Relaxed structures from a DFT study of Al(CH3)2Cl2 adsorbed on Al/Cu-terminated θ-CuAl2(101)

They can include metastable forms and reference structures, such as a clean host or a free molecule. Learned potentials proposed many of the starting structures, and made any amorphous part.

A slab (Al49C2Cl2Cu24H6), relaxed in rev-vdW-DF2 with the first 30 atoms held:
83
Lattice="12.0884 0 0 -3.0221 11.6434 0 0 0 25" pbc="T T F"
Al 3.979 2.763 6
Al 10.023 2.763 6
Al 0.957 6.644 6
Al 7.001 6.644 6
Al -2.065 10.525 6
Al 3.979 10.525 6
Cu 0 1.254 6.348
Cu 6.044 1.254 6.348
Cu 3.022 5.135 6.348
Cu 9.066 5.135 6.348
Cu 0 9.016 6.348
Cu 6.044 9.016 6.348
Al 0.957 3.626 6.696
Al 7.001 3.626 6.696
Al 3.979 7.507 6.696
Al 10.023 7.507 6.696
Al 0.957 11.388 6.696
Al 7.001 11.388 6.696
Al 2.065 1.235 7.896
Al 8.11 1.235 7.896
Al -0.957 5.116 7.896
Al 5.088 5.116 7.896
Al 2.065 8.997 7.896
Al 8.11 8.997 7.896
Cu 3.022 3.607 8.244
Cu 9.066 3.607 8.244
Cu 0 7.488 8.244
Cu 6.044 7.488 8.244
Cu 3.022 11.369 8.244
Cu 9.066 11.369 8.244
Al 5.057 2.074 8.584
Al 11.101 2.063 8.6
Al 2.053 5.96 8.605
Al 8.068 5.957 8.6
Al -0.982 9.841 8.584
Al 5.077 9.861 8.585
Al 7.021 3.547 9.719
Al 0.936 3.58 9.714
Al 10.022 7.448 9.748
Al 3.972 7.498 9.7
Al 0.968 11.325 9.724
Al 7.017 11.329 9.766
Cu -0.028 5.934 10.135
Cu 3.005 9.817 10.138
Cu 9.05 9.805 10.142
Cu 9.058 2.037 10.157
Cu 2.993 2.062 10.182
Cu 5.999 5.944 10.206
Al 0.938 0.521 10.534
Al 7.045 0.468 10.497
Al 3.984 4.372 10.505
Al 10.033 4.368 10.502
Al 0.944 8.281 10.493
Al 6.995 8.271 10.514
Al 5.076 1.948 11.607
Al 1.985 5.886 11.646
Al 8.087 5.881 11.614
Al 11.117 2.022 11.696
Al 5.024 9.735 11.69
Al -1.019 9.755 11.662
Cu 3.029 0.405 11.971
Cu 9.108 0.414 12.044
Cu 6.107 4.241 11.958
Cu 0.001 4.322 12.01
Cu 2.998 8.209 11.998
Cu 9.085 8.187 12.032
Al 1.819 2.755 12.345
Al -1.353 6.41 12.345
Al 4.613 6.45 12.292
Al 1.659 10.296 12.343
Al 7.715 10.273 12.348
Al 7.732 2.483 12.356
Cl 2.934 2.89 14.497
Cl 5.103 5.76 14.507
H 1.807 6.732 14.55
H 0.775 5.515 15.332
C 1.719 6.074 15.429
Al 3.246 4.875 15.663
H 1.631 6.727 16.313
H 4.898 3.631 17.198
C 4.036 4.297 17.35
H 4.382 5.161 17.941
H 3.299 3.753 17.962

A slab (Al49C2Cl2Cu24H6), relaxed in rev-vdW-DF2 with the first 30 atoms held:
83
Lattice="12.0884 0 0 -3.0221 11.6434 0 0 0 25" pbc="T T F"
Al 3.979 2.763 6
Al 10.023 2.763 6
Al 0.957 6.644 6
Al 7.001 6.644 6
Al -2.065 10.525 6
Al 3.979 10.525 6
Cu 0 1.254 6.348
Cu 6.044 1.254 6.348
Cu 3.022 5.135 6.348
Cu 9.066 5.135 6.348
Cu 0 9.016 6.348
Cu 6.044 9.016 6.348
Al 0.957 3.626 6.696
Al 7.001 3.626 6.696
Al 3.979 7.507 6.696
Al 10.023 7.507 6.696
Al 0.957 11.388 6.696
Al 7.001 11.388 6.696
Al 2.065 1.235 7.896
Al 8.11 1.235 7.896
Al -0.957 5.116 7.896
Al 5.088 5.116 7.896
Al 2.065 8.997 7.896
Al 8.11 8.997 7.896
Cu 3.022 3.607 8.244
Cu 9.066 3.607 8.244
Cu 0 7.488 8.244
Cu 6.044 7.488 8.244
Cu 3.022 11.369 8.244
Cu 9.066 11.369 8.244
Al 5.085 2.082 8.615
Al 11.097 2.073 8.598
Al 2.035 5.95 8.584
Al 8.083 5.969 8.593
Al -0.983 9.848 8.589
Al 5.06 9.85 8.57
Al 6.995 3.618 9.735
Al 3.945 7.482 9.681
Al 7.02 11.309 9.715
Al 0.958 3.563 9.753
Al 10.037 7.454 9.751
Al 0.963 11.325 9.754
Cu 2.995 2.045 10.142
Cu -0.013 5.923 10.142
Cu 9.051 9.803 10.145
Cu 9.033 2.053 10.19
Cu 6.003 5.944 10.167
Cu 2.998 9.803 10.15
Al 7.024 0.449 10.497
Al 0.959 0.491 10.505
Al 3.961 4.404 10.494
Al 10.043 4.371 10.511
Al 0.943 8.264 10.507
Al 7.003 8.272 10.498
Al 5.042 1.973 11.59
Al 11.103 1.991 11.63
Al 8.091 5.891 11.591
Al 2.018 5.897 11.675
Al 5.025 9.706 11.676
Al -1.017 9.764 11.667
Cu 9.115 0.348 11.948
Cu 3.03 0.435 12.028
Cu 0.026 4.311 12.034
Cu 6.024 4.33 12.039
Cu 2.973 8.217 12.042
Cu 9.095 8.181 12.027
Al 4.724 6.607 12.229
Al 1.667 2.528 12.348
Al 7.675 2.528 12.257
Al -1.329 6.42 12.338
Al 7.714 10.241 12.36
Al 1.639 10.299 12.354
Cl 5.194 4.505 14.393
Cl 8.112 2.403 14.528
H 8.368 6.032 14.617
C 8.192 5.683 15.648
Al 7 4.139 15.733
H 9.177 5.457 16.087
H 7.768 6.534 16.207
H 5.759 2.34 17.092
C 6.374 3.219 17.337
H 7.217 2.876 17.957
H 5.76 3.89 17.958

A slab (Al49C2Cl2Cu24H6), relaxed in rev-vdW-DF2 with the first 30 atoms held:
83
Lattice="12.0884 0 0 -3.0221 11.6434 0 0 0 25" pbc="T T F"
Al 3.979 2.763 6
Al 10.023 2.763 6
Al 0.957 6.644 6
Al 7.001 6.644 6
Al -2.065 10.525 6
Al 3.979 10.525 6
Cu 0 1.254 6.348
Cu 6.044 1.254 6.348
Cu 3.022 5.135 6.348
Cu 9.066 5.135 6.348
Cu 0 9.016 6.348
Cu 6.044 9.016 6.348
Al 0.957 3.626 6.696
Al 7.001 3.626 6.696
Al 3.979 7.507 6.696
Al 10.023 7.507 6.696
Al 0.957 11.388 6.696
Al 7.001 11.388 6.696
Al 2.065 1.235 7.896
Al 8.11 1.235 7.896
Al -0.957 5.116 7.896
Al 5.088 5.116 7.896
Al 2.065 8.997 7.896
Al 8.11 8.997 7.896
Cu 3.022 3.607 8.244
Cu 9.066 3.607 8.244
Cu 0 7.488 8.244
Cu 6.044 7.488 8.244
Cu 3.022 11.369 8.244
Cu 9.066 11.369 8.244
Al 5.068 2.085 8.59
Al 11.119 2.087 8.584
Al 2.018 5.957 8.611
Al 8.091 5.955 8.602
Al 5.078 9.848 8.591
Al -0.971 9.856 8.584
Al 3.988 7.445 9.744
Al 10.01 7.47 9.727
Al 0.968 11.34 9.745
Al 0.962 3.572 9.761
Al 7.01 3.564 9.759
Al 7.015 11.329 9.755
Cu 9.051 2.044 10.142
Cu 3.021 9.812 10.138
Cu 9.053 9.809 10.137
Cu 3.01 2.049 10.155
Cu 6.029 5.928 10.151
Cu -0.046 5.961 10.247
Al 0.994 0.486 10.479
Al 7.008 0.503 10.511
Al 4.004 4.365 10.511
Al 10.023 4.403 10.496
Al 0.974 8.287 10.495
Al 7.019 8.262 10.502
Al 11.11 1.957 11.582
Al 2.059 5.89 11.62
Al -1.004 9.773 11.64
Al 5.051 1.999 11.661
Al 8.113 5.907 11.66
Al 5.059 9.767 11.653
Cu 3.056 0.416 12.033
Cu 9.095 0.433 12.031
Cu 0.039 4.27 12.035
Cu 6.086 4.321 12.038
Cu 3.071 8.203 12.018
Cu 9.083 8.202 12.019
Al 7.723 2.53 12.35
Al 4.712 6.423 12.349
Al 1.711 10.323 12.326
Al 1.668 2.469 12.357
Al 7.724 10.293 12.351
Al -1.1 6.772 12.464
Cl 10.654 4.787 14.124
Cl 0.193 7.603 14.353
H 2.09 4.75 14.905
Al -0.111 5.787 15.752
C 1.588 4.834 15.882
H 1.451 3.812 16.271
H 2.28 5.354 16.565
H 9.896 6.842 16.823
C -1.306 6.311 17.201
H 10.429 5.434 17.766
H -0.8 6.977 17.918

A slab (Al49C2Cl2Cu24H6), relaxed in rev-vdW-DF2 with the first 30 atoms held:
83
Lattice="12.0884 0 0 -3.0221 11.6434 0 0 0 25" pbc="T T F"
Al 3.979 2.763 6
Al 10.023 2.763 6
Al 0.957 6.644 6
Al 7.001 6.644 6
Al -2.065 10.525 6
Al 3.979 10.525 6
Cu 0 1.254 6.348
Cu 6.044 1.254 6.348
Cu 3.022 5.135 6.348
Cu 9.066 5.135 6.348
Cu 0 9.016 6.348
Cu 6.044 9.016 6.348
Al 0.957 3.626 6.696
Al 7.001 3.626 6.696
Al 3.979 7.507 6.696
Al 10.023 7.507 6.696
Al 0.957 11.388 6.696
Al 7.001 11.388 6.696
Al 2.065 1.235 7.896
Al 8.11 1.235 7.896
Al -0.957 5.116 7.896
Al 5.088 5.116 7.896
Al 2.065 8.997 7.896
Al 8.11 8.997 7.896
Cu 3.022 3.607 8.244
Cu 9.066 3.607 8.244
Cu 0 7.488 8.244
Cu 6.044 7.488 8.244
Cu 3.022 11.369 8.244
Cu 9.066 11.369 8.244
Al 5.057 2.069 8.584
Al 11.105 2.088 8.593
Al 2.039 5.966 8.589
Al 8.082 5.968 8.57
Al -0.992 9.835 8.598
Al 5.085 9.844 8.616
Al 6.968 3.601 9.681
Al 10.043 7.427 9.714
Al 6.995 11.381 9.735
Al 0.971 3.573 9.751
Al 3.985 7.444 9.754
Al 0.958 11.325 9.753
Cu 3.009 2.042 10.142
Cu -0.015 5.922 10.146
Cu 2.995 9.807 10.143
Cu 9.026 2.062 10.167
Cu 6.02 5.921 10.15
Cu 9.033 9.815 10.189
Al 0.977 0.49 10.511
Al 6.984 0.522 10.495
Al 3.965 4.383 10.507
Al 10.026 4.391 10.497
Al 7.025 8.211 10.497
Al 0.96 8.253 10.504
Al 11.113 2.01 11.592
Al 5.042 9.736 11.591
Al -0.984 9.753 11.629
Al 5.041 2.015 11.675
Al 8.047 5.824 11.675
Al 2.006 5.883 11.667
Cu 9.117 8.109 11.947
Cu 3.049 0.429 12.034
Cu 9.046 0.451 12.042
Cu 0.03 4.3 12.027
Cu 5.995 4.336 12.042
Cu 3.031 8.198 12.029
Al 7.746 2.726 12.228
Al 1.694 2.538 12.337
Al 1.668 10.29 12.348
Al 7.674 10.291 12.253
Al -1.352 6.359 12.36
Al 4.662 6.418 12.354
Cl 8.238 0.617 14.404
Cl 8.126 10.151 14.518
H 11.425 2.125 14.623
Al 10.045 0.241 15.738
C 11.247 1.778 15.654
H 0.143 1.545 16.093
H 10.83 2.632 16.213
H 5.783 10.082 17.093
C 6.403 10.957 17.339
H 7.249 10.606 17.951
H 5.796 11.626 17.97

A slab (Al49C2Cl2Cu24H6), relaxed in rev-vdW-DF2 with the first 30 atoms held:
83
Lattice="12.0884 0 0 -3.0221 11.6434 0 0 0 25" pbc="T T F"
Al 3.979 2.763 6
Al 10.023 2.763 6
Al 0.957 6.644 6
Al 7.001 6.644 6
Al -2.065 10.525 6
Al 3.979 10.525 6
Cu 0 1.254 6.348
Cu 6.044 1.254 6.348
Cu 3.022 5.135 6.348
Cu 9.066 5.135 6.348
Cu 0 9.016 6.348
Cu 6.044 9.016 6.348
Al 0.957 3.626 6.696
Al 7.001 3.626 6.696
Al 3.979 7.507 6.696
Al 10.023 7.507 6.696
Al 0.957 11.388 6.696
Al 7.001 11.388 6.696
Al 2.065 1.235 7.896
Al 8.11 1.235 7.896
Al -0.957 5.116 7.896
Al 5.088 5.116 7.896
Al 2.065 8.997 7.896
Al 8.11 8.997 7.896
Cu 3.022 3.607 8.244
Cu 9.066 3.607 8.244
Cu 0 7.488 8.244
Cu 6.044 7.488 8.244
Cu 3.022 11.369 8.244
Cu 9.066 11.369 8.244
Al 5.049 2.079 8.597
Al 11.109 2.07 8.609
Al 2.056 5.979 8.584
Al 8.088 5.961 8.587
Al -0.986 9.836 8.581
Al 5.059 9.839 8.586
Al 0.938 3.616 9.667
Al 10.022 7.454 9.74
Al 0.967 11.311 9.709
Al 7.003 11.321 9.747
Al 7.016 3.56 9.751
Al 3.993 7.45 9.758
Cu -0.024 5.945 10.122
Cu 6.026 5.917 10.143
Cu 9.043 9.81 10.145
Cu 9.085 2.044 10.194
Cu 2.963 2.052 10.186
Cu 2.998 9.795 10.15
Al 7.003 0.477 10.489
Al 3.973 4.38 10.507
Al 10.031 4.365 10.514
Al 6.999 8.249 10.498
Al 0.963 8.254 10.497
Al 0.849 0.54 10.59
Al 5.053 1.99 11.595
Al 8.059 5.868 11.649
Al -1.014 9.723 11.629
Al 2.002 5.863 11.663
Al 5.022 9.723 11.657
Cu 3.05 0.354 11.935
Cu 9.041 0.381 12.004
Al 11.036 2.048 12.003
Cu 6.058 4.303 12.026
Cu -0.009 4.359 11.969
Cu 3.03 8.164 12.034
Cu 9.065 8.182 12.025
Al 1.69 2.688 12.243
Al 7.683 2.509 12.331
Al -1.363 6.43 12.324
Al 4.683 6.392 12.345
Al 7.676 10.254 12.335
Al 1.656 10.241 12.356
Cl 2.304 2.222 14.435
Cl 10.817 1.904 14.525
H 0.362 5.135 14.811
Al 0.425 2.759 15.801
C 0.345 4.71 15.827
H -0.58 5.062 16.314
H 1.196 5.136 16.383
H 0.736 0.51 17.009
C 0.645 1.56 17.324
H 1.544 1.815 17.907
H -0.218 1.626 18.007
